Simulation summary

compound & symmetry & theory & remark & highest optical phonon frequency at Γ [cm-1] \\
\hline
YBO2Se & Cmc21 & PBEsol & without LO-TO splitting & 1477 \\
Nb2VWC3 & R3m & PBEsol & without LO-TO splitting & 694 \\